We ran PBE0@PBE on a GeSiO4(100) slab (Pmn21) (7.0 Å slab) and found that its calculated lowest direct band-gap energy E_dir is 3.667 eV. When an In substitutional on Ag (3-fold site) in Ag5Pb2O6 (P-31m) (1-in-10 replacement) is calculated with DFT (PBEsol), the cell parameter a is 5.957 Å, the lattice parameter c is 6.444 Å, the mean dopant-site bond length (CN = 3) is 2.113 Å and the relative change in volume per atom is 1.697 %. We ran DFT (PBE) on ZnHgS2 (P-4m2) and found that its calculated energy gap is 0.59 eV. We ran PBEsol+D3(BJ) on Al4As3P (P-43m) (remark: doubtful) and found that its average high-frequency dielectric constant is 9.108 and its long-wavelength refractive index n∞ averaged over polarisation directions is 3.018. We ran DFT (PBEsol) on an InGaAs2(100) slab (Pmn21) (12.4 Å slab) and found that its EA is 4.11 eV. When a neutral Se vacancy defect in TaMo3S6Se2 (Imm2) (24-atom cell, chemical potentials of the pure elements) is calculated with PET-OMat-S (machine-learned potential) (remark: doubtful: it includes the strain energy of another functional's geometry), the defect formation enthalpy ΔHf is 2.58 eV. We ran DFT (PBE) on a nickel selenide(11-20) slab (R3m) (19.7 Å slab) and found that its calculated energy gap is 0.00 eV. When a P substitutional on C in ZrTi2C (P63/mmc) (25% P substitution) is calculated with r2SCAN meta-GGA, the mean density of states in a window of roughly ±0.4 eV centred on EF is 0.797 states/eV per atom. We ran SevenNet-l3i5+D3(BJ) (machine-learned potential) on a neutral B vacancy defect in BNbO4 (I41/amd) (36-atom cell, chemical potentials of the pure elements) and found that its defect formation enthalpy ΔHf is 10.06 eV. We ran HSE06 hybrid DFT on LiNbO3-type manganese titanate (remark: not the ground state) and found that its net magnetization is 1.00 μB/atom. We ran DFT (PBEsol) on a Na3PN2O6(010) slab (Imm2) (10.5 Å slab) and found that its EA is 2.91 eV. When BaCaMoWO8 (I-4) is calculated with r2SCAN meta-GGA (remark: doubtful: it includes the strain energy of another functional's geometry), the E_f is -2.80 eV per atom.